DFT results

Calculations on the 17 non-hydroxyl O atoms (those within 4 Å of the defect) at an O vacancy holding two H (charge +2; as one H on metal and a hydroxyl; the missing O was bonded to 4 In; nearest metals In at 2.0 Å, In at 2.3 Å, In at 2.4 Å, In at 3.0 Å and In at 3.7 Å) in amorphous In2O3 with r2SCAN meta-GGA (remark: not checked against measurements; a learned potential made the glass; without the cell's charged background, about 0.2 eV higher per unit of positive charge) yield a mean initial-state O 1s binding-energy shift (relative to the same atoms without the defect) of 0.06 eV. With r2SCAN meta-GGA, we obtain for the 12 O atoms (those within 4 Å of the defect) at interstitial H (charge -1; as H on metal; nearest metals Zn at 1.7 Å, In at 2.2 Å, In at 2.2 Å, Ga at 2.9 Å and In at 3.3 Å) in reduced-density amorphous InGaZnO$_4$ (ρ = 4.75 g cm⁻³) (remark: not checked against measurements; a learned potential made the glass; usually not the lowest form at this charge; includes a lasting rearrangement of the glass; without the cell's charged background, about 0.2 eV higher per unit of positive charge) a mean initial-state O 1s binding-energy shift (relative to the same atoms without the defect) of -0.19 eV. With r2SCAN meta-GGA, we obtain for the 13 O atoms (those within 4 Å of the defect) at an O vacancy holding one H (charge -1; as H on metal; the missing O was bonded to 2 In and 1 Zn; nearest metals In at 1.9 Å, Zn at 2.1 Å, In at 2.2 Å, In at 3.2 Å and Zn at 3.6 Å) in amorphous In-Zn mixed oxide with a molar In-to-Zn ratio of 1:1 (remark: not checked against measurements; a learned potential made the glass; the structure isn't a minimum in HSE06; it may ionize in a larger cell; metals trap two of the electrons, and in HSE06 such forms are almost never as stable as charge +1; without the cell's charged background, about 0.2 eV higher per unit of positive charge) a mean initial-state O 1s binding-energy shift (relative to the same atoms without the defect) of 0.01 eV. Calculations on the 18 non-hydroxyl O atoms (those within 4 Å of the defect) at an O vacancy holding two H (charge +2; as one H on metal and a hydroxyl; the missing O was bonded to 1 In, 1 Ga and 2 Zn; nearest metals Zn at 1.7 Å, Ga at 2.0 Å, Zn at 2.1 Å, In at 3.0 Å and Ga at 3.4 Å) in amorphous mixed oxide of indium, gallium and zinc in the atomic proportions 3:1:2 with r2SCAN meta-GGA (remark: not checked against measurements; a learned potential made the glass; includes a lasting rearrangement of the glass; without the cell's charged background, about 0.2 eV higher per unit of positive charge) yield a mean initial-state O 1s binding-energy shift (relative to the same atoms without the defect) of -0.05 eV. Calculations on the 12 O atoms (those within 4 Å of the defect) at an O vacancy (charge +2; the missing O was bonded to 3 In; nearest metals In at 2.3 Å, In at 2.4 Å, In at 2.7 Å, Ga at 3.0 Å and Zn at 3.1 Å) in amorphous mixed oxide of indium, gallium and zinc in the atomic proportions 4:2:3 with r2SCAN meta-GGA (remark: not checked against measurements; a learned potential made the glass; includes a lasting rearrangement of the glass; without the cell's charged background, about 0.2 eV higher per unit of positive charge) yield a mean initial-state O 1s binding-energy shift (relative to the same atoms without the defect) of 0.25 eV. With r2SCAN meta-GGA, we obtain for the 11 O atoms (those within 4 Å of the defect) at an O vacancy (charge 0; the missing O was bonded to 1 Ga and 3 Zn; nearest metals Zn at 1.4 Å, Zn at 1.6 Å, Zn at 2.0 Å, Ga at 2.5 Å and Zn at 2.9 Å) in amorphous mixed oxide of indium, gallium and zinc in the atomic proportions 1:3:6 (remark: not checked against measurements; a learned potential made the glass) a mean initial-state O 1s binding-energy shift (relative to the same atoms without the defect) of 0.04 eV. With r2SCAN meta-GGA, we obtain for the 10 non-hydroxyl O atoms (those within 4 Å of the defect) at interstitial H (charge -1; as a hydroxyl; nearest metals Ga at 2.3 Å, In at 2.5 Å, In at 2.5 Å, In at 2.8 Å and Ga at 2.9 Å) in amorphous mixed oxide of indium, gallium and zinc in the atomic proportions 3:1:1 (remark: not checked against measurements; a learned potential made the glass; it may ionize in a larger cell; metals trap two of the electrons, and in HSE06 such forms are almost never as stable as charge +1; includes a lasting rearrangement of the glass; without the cell's charged background, about 0.2 eV higher per unit of positive charge) a mean initial-state O 1s binding-energy shift (relative to the same atoms without the defect) of -0.18 eV. Calculations on the 12 O atoms (those within 4 Å of the defect) at an O vacancy holding one H (charge +1; as H on metal; the missing O was bonded to 1 In, 2 Ga and 1 Zn; nearest metals Zn at 1.9 Å, In at 2.0 Å, Ga at 2.4 Å, Ga at 2.9 Å and Ga at 3.2 Å) in amorphous mixed oxide of indium, gallium and zinc in the atomic proportions 1:2:1 with r2SCAN meta-GGA (remark: not checked against measurements; a learned potential made the glass; includes a lasting rearrangement of the glass; without the cell's charged background, about 0.2 eV higher per unit of positive charge) yield a mean initial-state O 1s binding-energy shift (relative to the same atoms without the defect) of 0.07 eV. Calculations on the 84 O atoms in amorphous mixed oxide of indium, gallium and zinc in the atomic proportions 1:1:4 (quenched, defect-free, sample ID 3) with r2SCAN meta-GGA (remark: not checked against measurements; a learned potential made the glass) yield a mean initial-state O 1s binding-energy shift (of the 7 bonded to 1 In, 1 Ga and 2 Zn, relative to the mean of all) of 0.26 eV, a mean initial-state O 1s binding-energy shift (of the 18 bonded to 1 In and 3 Zn, relative to the mean of all) of -0.01 eV and a mean initial-state O 1s binding-energy shift (of the 14 bonded to 4 Zn, relative to the mean of all) of -0.06 eV. With PBEsol on HSE06 geometries, we obtain for the model's 4 O atoms bonded to four Al in the amorphous Al2O3 in a stack of orthorhombic Hf0.5Zr0.5O2(100) on amorphous Al2O3 (remark: atoms' shifts narrowly missed their lab check; one small model of the interface; the alloy is an ordered stand-in; includes this model's interface dipole) a mean initial-state O 1s binding-energy shift (relative to the mean line inside the orthorhombic Hf0.5Zr0.5O2) of -0.08 eV, a lowest initial-state O 1s binding-energy shift (relative to the mean line inside the orthorhombic Hf0.5Zr0.5O2) of -0.38 eV and a highest initial-state O 1s binding-energy shift (relative to the mean line inside the orthorhombic Hf0.5Zr0.5O2) of 0.22 eV. With r2SCAN meta-GGA, we obtain for the 11 non-hydroxyl O atoms (those within 4 Å of the defect) at interstitial H (charge -1; as a hydroxyl; nearest metals Zn at 2.5 Å, Zn at 2.5 Å, Zn at 2.6 Å, Zn at 2.6 Å and Zn at 3.1 Å) in amorphous Ga-Zn mixed oxide with a molar Ga-to-Zn ratio of 1:5 (remark: not checked against measurements; a learned potential made the glass; metals trap two of the electrons, and in HSE06 such forms are almost never as stable as charge +1; includes a lasting rearrangement of the glass; without the cell's charged background, about 0.2 eV higher per unit of positive charge) a mean initial-state O 1s binding-energy shift (relative to the same atoms without the defect) of 0.02 eV. With r2SCAN meta-GGA, we obtain for the 14 O atoms (those within 4 Å of the defect) at an O vacancy holding one H (charge -1; as H on metal; the missing O was bonded to 2 In and 1 Ga; nearest metals Ga at 1.8 Å, In at 1.8 Å, In at 2.0 Å, Ga at 3.2 Å and Ga at 3.2 Å) in amorphous mixed oxide of indium, gallium and zinc in the atomic proportions 1:3:2 (remark: not checked against measurements; a learned potential made the glass; it may ionize in a larger cell; metals trap two of the electrons, and in HSE06 such forms are almost never as stable as charge +1; without the cell's charged background, about 0.2 eV higher per unit of positive charge) a mean initial-state O 1s binding-energy shift (relative to the same atoms without the defect) of -0.08 eV. Calculations on the 15 non-hydroxyl O atoms (those within 4 Å of the defect) at interstitial H (charge -1; as a hydroxyl; nearest metals Ga at 2.4 Å, Ga at 2.7 Å, Ga at 2.8 Å, Ga at 2.9 Å and Ga at 3.1 Å) in amorphous Ga2O3 with r2SCAN meta-GGA (remark: not checked against measurements; a learned potential made the glass; metals trap two of the electrons, and in HSE06 such forms are almost never as stable as charge +1; without the cell's charged background, about 0.2 eV higher per unit of positive charge) yield a mean initial-state O 1s binding-energy shift (relative to the same atoms without the defect) of 0.03 eV. With r2SCAN meta-GGA, we obtain for the 11 non-hydroxyl O atoms (those within 4 Å of the defect) at interstitial H (charge +1; as a hydroxyl; nearest metals Ga at 2.4 Å, In at 2.7 Å, In at 2.7 Å, Ga at 2.9 Å and Ga at 3.1 Å) in amorphous mixed oxide of indium, gallium and zinc in the atomic proportions 4:1:1 (remark: not checked against measurements; a learned potential made the glass; without the cell's charged background, about 0.2 eV higher per unit of positive charge) a mean initial-state O 1s binding-energy shift (relative to the same atoms without the defect) of 0.13 eV. With PBEsol on r2SCAN geometries, we obtain for the model's 6 O atoms bonded to one Si and one Ti in the amorphous SiO2 in a stack of a-HfO$_2$ and a-SiO$_2$ between two TiN(001) electrodes (+1.7 O/nm²) (remark: atoms' shifts narrowly missed their lab check; one small model of the interface; the shift's zero is unsure by a few tenths of an eV; includes this model's interface dipole) a mean initial-state O 1s binding-energy shift (relative to the mean line 3 to 5.5 Å from the metal in the amorphous HfO2) of -0.81 eV, a lowest initial-state O 1s binding-energy shift (relative to the mean line 3 to 5.5 Å from the metal in the amorphous HfO2) of -0.95 eV and a highest initial-state O 1s binding-energy shift (relative to the mean line 3 to 5.5 Å from the metal in the amorphous HfO2) of -0.69 eV. With r2SCAN meta-GGA, we obtain for the 10 O atoms (those within 4 Å of the defect) at an O vacancy (charge 0; the missing O was bonded to 2 Ga and 2 Zn; nearest metals Ga at 1.4 Å, Ga at 1.6 Å, Zn at 2.1 Å, Zn at 2.6 Å and Ga at 3.4 Å) in amorphous Ga-Zn mixed oxide with a molar Ga-to-Zn ratio of 2:1 (remark: not checked against measurements; a learned potential made the glass) a mean initial-state O 1s binding-energy shift (relative to the same atoms without the defect) of -0.10 eV. Calculations on the 13 O atoms (those within 4 Å of the defect) at an O vacancy (charge 0; the missing O was bonded to 1 In and 3 Ga; nearest metals In at 1.8 Å, Ga at 1.9 Å, Ga at 2.3 Å, Ga at 2.3 Å and Ga at 3.2 Å) in amorphous In-Ga mixed oxide with a molar In-to-Ga ratio of 1:2 with r2SCAN meta-GGA (remark: not checked against measurements; a learned potential made the glass) yield a mean initial-state O 1s binding-energy shift (relative to the same atoms without the defect) of 0.05 eV. Calculations on the model's 6 O atoms bonded to two In and one Si in the amorphous SiO2 in a stack of amorphous SiO2 on amorphous InGaZnO4 (model 2) with PBEsol on HSE06 geometries (remark: atoms' shifts narrowly missed their lab check; one small model of the interface; includes this model's interface dipole) yield a mean initial-state O 1s binding-energy shift (relative to the mean line inside the amorphous InGaZnO4) of 0.04 eV, a lowest initial-state O 1s binding-energy shift (relative to the mean line inside the amorphous InGaZnO4) of -0.58 eV and a highest initial-state O 1s binding-energy shift (relative to the mean line inside the amorphous InGaZnO4) of 0.73 eV. Calculations on the model's 4 O atoms bonded to two Hf in the amorphous HfO2 in a stack of La-doped HfO2/SiO2 on Si(001) with PBEsol on HSE06 geometries (remark: atoms' shifts narrowly missed their lab check; one small model of the interface; includes this model's interface dipole) yield a mean initial-state O 1s binding-energy shift (relative to the mean line inside the amorphous SiO2 on the channel's upper face) of -1.13 eV, a lowest initial-state O 1s binding-energy shift (relative to the mean line inside the amorphous SiO2 on the channel's upper face) of -1.37 eV and a highest initial-state O 1s binding-energy shift (relative to the mean line inside the amorphous SiO2 on the channel's upper face) of -0.84 eV. Calculations on the 13 O atoms (those within 4 Å of the defect) at an O vacancy holding one H (charge -1; as H on metal; the missing O was bonded to 1 In, 1 Ga and 2 Zn; nearest metals Zn at 2.0 Å, In at 2.1 Å, Zn at 2.3 Å, Ga at 2.4 Å and Zn at 2.9 Å) in amorphous mixed oxide of indium, gallium and zinc in the atomic proportions 5:1:6 with r2SCAN meta-GGA (remark: not checked against measurements; a learned potential made the glass; it may ionize in a larger cell; metals trap two of the electrons, and in HSE06 such forms are almost never as stable as charge +1; without the cell's charged background, about 0.2 eV higher per unit of positive charge) yield a mean initial-state O 1s binding-energy shift (relative to the same atoms without the defect) of 0.04 eV. With r2SCAN meta-GGA, we obtain for the 14 O atoms (those within 4 Å of the defect) at an O vacancy (charge +2; the missing O was bonded to 2 In and 1 Ga; nearest metals In at 2.0 Å, In at 2.2 Å, Ga at 2.3 Å, In at 3.6 Å and Zn at 3.8 Å) in amorphous In-Ga-Zn oxide (In:Ga:Zn = 10:1:1) (remark: not checked against measurements; a learned potential made the glass; includes a lasting rearrangement of the glass; without the cell's charged background, about 0.2 eV higher per unit of positive charge) a mean initial-state O 1s binding-energy shift (relative to the same atoms without the defect) of 0.12 eV. With r2SCAN meta-GGA, we obtain for the 11 non-hydroxyl O atoms (those within 4 Å of the defect) at interstitial H (charge +1; as a hydroxyl; nearest metals Zn at 2.3 Å, Ga at 2.4 Å, Ga at 2.8 Å, Zn at 3.0 Å and Zn at 3.1 Å) in amorphous Ga-Zn oxide (Ga:Zn = 1:2) (remark: not checked against measurements; a learned potential made the glass; includes a lasting rearrangement of the glass; without the cell's charged background, about 0.2 eV higher per unit of positive charge) a mean initial-state O 1s binding-energy shift (relative to the same atoms without the defect) of 0.07 eV. Calculations on the 15 O atoms (those within 4 Å of the defect) at an O vacancy holding two H (charge 0; as two H on metals; the missing O was bonded to 3 In and 1 Ga; nearest metals Ga at 1.9 Å, In at 2.3 Å, In at 2.6 Å, In at 2.6 Å and Ga at 3.3 Å) in amorphous mixed oxide of indium, gallium and zinc in the atomic proportions 2:1:2 with r2SCAN meta-GGA (remark: not checked against measurements; a learned potential made the glass) yield a mean initial-state O 1s binding-energy shift (relative to the same atoms without the defect) of 0.10 eV. Calculations on the model's 3 O atoms bonded to two Zn, one Al and one Ga in the amorphous InGaZn4O7 in a stack of a-Al$_2$O$_3$ on a-InGaZn$_4$O$_7$ with PBEsol on HSE06 geometries (remark: atoms' shifts narrowly missed their lab check; one small model of the interface) yield a mean initial-state O 1s binding-energy shift (relative to the mean line inside the amorphous InGaZn4O7) of 0.04 eV, a lowest initial-state O 1s binding-energy shift (relative to the mean line inside the amorphous InGaZn4O7) of -0.75 eV and a highest initial-state O 1s binding-energy shift (relative to the mean line inside the amorphous InGaZn4O7) of 0.57 eV.